Simulation summary

Calculations on a neutral Rb-site vacancy (next to 8 Rb and 6 Sb) in Rb5AgSb2 (space group R-3m, rhombohedral) (32-atom cell, from the pure elements) with SevenNet-0 (machine-learned potential) yield a formation energy of 0.04 eV.